Relaxed structures from a DFT study of Ru(EtCp)2 adsorbed on bare Ge(100), with buckled dimers (p(2×2))

They can include metastable forms and reference structures, such as a clean host or a free molecule. Learned potentials proposed many of the starting structures, and made any amorphous part.

A slab (C14Ge56H34Ru), relaxed in r2SCAN+rVV10 with the first 32 atoms held:
105
Lattice="11.3135 0 0 0 11.3135 0 0 0 34" pbc="T T F"
H 3.683 0.842 5.007
H 9.322 0.855 5
H 4.815 1.974 5.007
H 10.459 1.992 5
H 0.855 3.665 5
H 6.498 3.683 5.007
H 1.992 4.802 5
H 7.63 4.815 5.007
H 3.665 6.511 5
H 9.34 6.498 5.007
H 4.802 7.649 5
H 10.472 7.63 5.007
H 0.842 9.34 5.007
H 6.511 9.322 5
H 1.974 10.472 5.007
H 7.649 10.459 5
Ge 2.828 0 5.938
Ge 8.485 0 5.938
Ge 0 2.828 5.938
Ge 5.657 2.828 5.938
Ge 2.828 5.657 5.938
Ge 8.485 5.657 5.938
Ge 0 8.485 5.938
Ge 5.657 8.485 5.938
Ge 1.414 1.414 7.353
Ge 7.071 1.414 7.353
Ge 4.243 4.243 7.353
Ge 9.899 4.243 7.353
Ge 1.414 7.071 7.353
Ge 7.071 7.071 7.353
Ge 4.243 9.899 7.353
Ge 9.899 9.899 7.353
Ge 11.28 0.05 8.754
Ge 2.833 2.819 8.76
Ge 8.52 2.8 8.776
Ge 0.004 5.633 8.752
Ge 5.652 5.671 8.758
Ge 2.844 8.491 8.762
Ge 8.431 8.511 8.75
Ge 5.698 11.275 8.772
Ge 4.244 1.357 10.127
Ge 7.099 4.254 10.116
Ge 9.861 7.073 10.063
Ge 1.41 9.958 10.081
Ge 1.388 4.19 10.19
Ge 4.29 7.111 10.21
Ge 9.887 1.401 10.297
Ge 7.083 9.895 10.291
Ge 11.159 8.639 11.347
Ge 5.756 2.741 11.48
Ge 2.791 5.682 11.507
Ge 8.46 5.697 11.531
Ge 2.812 11.312 11.547
Ge 0.053 2.78 11.736
Ge 5.658 8.492 11.765
Ge 8.532 11.252 11.79
Ge 1.243 7.198 12.65
Ge 4.302 4.21 12.813
Ge 9.912 4.315 13.039
Ge 6.906 1.238 13.142
Ge 7.272 7.16 13.136
Ge 4.184 9.981 13.095
Ge 1.462 1.291 13.161
Ge 10.018 9.813 13.157
Ge 7.82 3.377 13.875
H 1.92 4.708 13.979
H 3.728 6.621 13.956
Ge 2.104 8.998 14.045
Ge 6.106 5.195 14.146
Ge 10.815 6.375 14.147
Ge 3.515 2.29 14.204
Ge 5.159 0.333 14.693
Ge 0.425 10.85 14.719
C 3.176 6.332 14.842
Ge 8.977 8.124 14.755
C 2.183 5.293 14.851
Ru 4.12 4.434 15.53
C 1.057 5.763 15.71
C 2.672 7.43 15.707
H 3.312 8.155 16.199
H 0.423 5.077 16.266
C 1.458 7.009 16.291
H 5.511 7.515 16.372
H 5.925 2.266 16.499
C 5.307 3.08 16.849
H 0.149 8.587 16.761
H 6.741 4.781 17.009
C 5.733 4.411 17.119
H 3.322 2.087 17.184
C 3.92 2.985 17.202
C 0.681 7.784 17.298
H 10.226 6.54 17.441
C 5.688 7.466 17.449
C 3.5 4.275 17.634
C 4.627 5.165 17.605
H 6.709 7.107 17.591
H 5.641 8.479 17.849
H 2.505 4.549 17.953
H 1.377 8.309 17.96
C 4.67 6.561 18.134
H 3.669 6.992 18.077
C 10.985 6.972 18.097
H 0.154 6.16 18.648
H 10.469 7.609 18.815
H 4.905 6.495 19.204

A slab (C14Ge56H34Ru), relaxed in r2SCAN+rVV10 with the first 32 atoms held:
105
Lattice="11.3135 0 0 0 11.3135 0 0 0 34" pbc="T T F"
H 3.683 0.842 5.007
H 9.322 0.855 5
H 4.815 1.974 5.007
H 10.459 1.992 5
H 0.855 3.665 5
H 6.498 3.683 5.007
H 1.992 4.802 5
H 7.63 4.815 5.007
H 3.665 6.511 5
H 9.34 6.498 5.007
H 4.802 7.649 5
H 10.472 7.63 5.007
H 0.842 9.34 5.007
H 6.511 9.322 5
H 1.974 10.472 5.007
H 7.649 10.459 5
Ge 2.828 0 5.938
Ge 8.485 0 5.938
Ge 0 2.828 5.938
Ge 5.657 2.828 5.938
Ge 2.828 5.657 5.938
Ge 8.485 5.657 5.938
Ge 0 8.485 5.938
Ge 5.657 8.485 5.938
Ge 1.414 1.414 7.353
Ge 7.071 1.414 7.353
Ge 4.243 4.243 7.353
Ge 9.899 4.243 7.353
Ge 1.414 7.071 7.353
Ge 7.071 7.071 7.353
Ge 4.243 9.899 7.353
Ge 9.899 9.899 7.353
Ge 8.43 8.512 8.75
Ge 11.28 0.05 8.755
Ge 2.834 2.82 8.761
Ge 8.52 2.8 8.776
Ge 0.004 5.633 8.751
Ge 5.651 5.672 8.758
Ge 2.843 8.492 8.763
Ge 5.697 11.276 8.773
Ge 4.245 1.359 10.13
Ge 7.1 4.256 10.116
Ge 9.862 7.075 10.062
Ge 1.412 9.961 10.083
Ge 1.387 4.19 10.191
Ge 4.29 7.111 10.211
Ge 9.887 1.401 10.298
Ge 7.082 9.895 10.291
Ge 11.159 8.64 11.348
Ge 5.759 2.745 11.483
Ge 2.79 5.683 11.507
Ge 8.462 5.7 11.528
Ge 2.813 0.001 11.552
Ge 0.054 2.779 11.738
Ge 5.656 8.495 11.766
Ge 8.531 11.253 11.791
Ge 1.242 7.199 12.651
Ge 4.295 4.207 12.815
Ge 9.91 4.314 13.038
Ge 6.903 1.235 13.146
Ge 7.271 7.16 13.133
Ge 4.181 9.981 13.099
Ge 1.46 1.292 13.166
Ge 10.017 9.814 13.158
Ge 7.818 3.374 13.874
H 1.919 4.712 13.982
H 3.726 6.626 13.956
Ge 6.104 5.194 14.138
Ge 10.812 6.375 14.145
Ge 2.102 8.995 14.052
Ge 3.512 2.292 14.214
Ge 5.157 0.334 14.698
Ge 0.422 10.848 14.722
C 3.175 6.338 14.843
Ge 8.975 8.124 14.754
C 2.185 5.296 14.855
Ru 4.123 4.442 15.531
C 1.06 5.763 15.717
C 2.668 7.437 15.706
H 3.307 8.159 16.205
H 0.423 5.076 16.267
C 1.455 7.009 16.294
H 5.51 7.537 16.31
H 5.915 2.267 16.51
H 0.156 8.593 16.771
C 5.309 3.092 16.856
H 6.763 4.777 16.985
C 5.752 4.421 17.106
H 3.315 2.125 17.216
C 3.924 3.016 17.22
C 0.678 7.782 17.303
H 10.214 6.55 17.43
C 5.723 7.489 17.381
H 6.746 7.124 17.488
C 3.522 4.316 17.642
C 4.658 5.194 17.592
H 5.698 8.505 17.779
H 2.533 4.605 17.965
H 1.375 8.296 17.973
C 4.722 6.595 18.103
H 3.72 7.029 18.069
C 10.973 6.971 18.093
H 0.134 6.152 18.639
H 10.459 7.607 18.813
H 4.985 6.54 19.168

A slab (Ge56H16), relaxed in r2SCAN+rVV10 with the first 32 atoms held:
72
Lattice="11.3135 0 0 0 11.3135 0 0 0 27" pbc="T T F"
H 3.683 0.842 5.007
H 9.322 0.855 5
H 4.815 1.974 5.007
H 10.459 1.992 5
H 0.855 3.665 5
H 6.498 3.683 5.007
H 1.992 4.802 5
H 7.63 4.815 5.007
H 3.665 6.511 5
H 9.34 6.498 5.007
H 4.802 7.649 5
H 10.472 7.63 5.007
H 0.842 9.34 5.007
H 6.511 9.322 5
H 1.974 10.472 5.007
H 7.649 10.459 5
Ge 2.828 0 5.938
Ge 8.485 0 5.938
Ge 0 2.828 5.938
Ge 5.657 2.828 5.938
Ge 2.828 5.657 5.938
Ge 8.485 5.657 5.938
Ge 0 8.485 5.938
Ge 5.657 8.485 5.938
Ge 1.414 1.414 7.353
Ge 7.071 1.414 7.353
Ge 4.243 4.243 7.353
Ge 9.899 4.243 7.353
Ge 1.414 7.071 7.353
Ge 7.071 7.071 7.353
Ge 4.243 9.899 7.353
Ge 9.899 9.899 7.353
Ge 11.28 0.03 8.761
Ge 2.818 2.84 8.764
Ge 8.501 2.806 8.758
Ge 0.025 5.631 8.758
Ge 5.625 5.69 8.761
Ge 2.851 8.469 8.758
Ge 8.463 8.507 8.764
Ge 5.698 11.272 8.763
Ge 4.264 1.395 10.089
Ge 7.063 4.25 10.08
Ge 9.906 7.065 10.089
Ge 1.408 9.907 10.081
Ge 1.418 4.238 10.246
Ge 9.869 1.409 10.262
Ge 4.247 7.101 10.263
Ge 7.081 9.889 10.281
Ge 2.82 0.008 11.472
Ge 5.651 2.839 11.475
Ge 8.424 5.71 11.464
Ge 11.262 8.544 11.467
Ge 0.007 2.816 11.689
Ge 2.84 5.649 11.69
Ge 5.674 8.471 11.756
Ge 8.499 11.295 11.756
Ge 9.83 4.282 13.032
Ge 1.374 7.136 13.037
Ge 1.369 1.269 13.066
Ge 6.903 1.37 13.064
Ge 4.386 4.287 13.069
Ge 7.138 6.99 13.114
Ge 9.978 9.83 13.115
Ge 4.284 10.066 13.062
Ge 3.509 2.146 13.842
Ge 10.47 6.496 13.84
Ge 7.662 3.547 13.858
Ge 2.105 9.311 13.854
Ge 8.816 8.151 14.609
Ge 5.198 0.456 14.676
Ge 6.061 5.3 14.662
Ge 0.355 10.909 14.658
